{"compound": "Li₃Na₃TePo₂", "space_group": "Imm2", "method": "DFT-r2SCAN", "lattice constant a [Å]": 5.002, "lattice constant b [Å]": 14.99, "lattice constant c [Å]": 7.072, "density [g/cm³]": 3.979, "mean distance to the nearest neighbour [Å]": 3.034, "shortest distance from Na to its first shell of neighbours [Å]": 3.026}
{"compound": "ZrHf₂S₆", "space_group": "Cm", "system": "uniaxial strain ∥ [100]: +1%", "method": "DFT-r2SCAN", "lattice constant a [Å]": 18.93, "lattice constant b [Å]": 3.682, "lattice constant c [Å]": 5.885, "density [g/cm³]": 5.185, "mean distance to the nearest neighbour [Å]": 2.526, "shortest distance from S to its first shell of neighbours [Å]": 2.512}
{"compound": "15R-ZnS", "system": "(0001) in-plane biaxial strain of -0.8%", "method": "DFT-r2SCAN", "lattice constant a [Å]": 3.777, "lattice constant c [Å]": 47.03, "density [g/cm³]": 4.178, "mean distance to the nearest neighbour [Å]": 2.323, "shortest distance from S to its first shell of neighbours [Å]": 2.322, "longest distance from S to its first shell of neighbours [Å]": 2.334, "experiment": "unstrained ZnS (15R, R3m): a = 3.82, c = 46.8 Å (hexagonal axes); unstrained ZnS (phase not stated): density 4.09 g/cm³ (298 K, CVD)"}
{"compound": "ZnHgSSe", "space_group": "P6₃mc", "method": "DFT-HSE06", "lattice constant a [Å]": 4.107, "lattice constant c [Å]": 13.41, "density [g/cm³]": 6.390, "mean distance to the nearest neighbour [Å]": 2.430}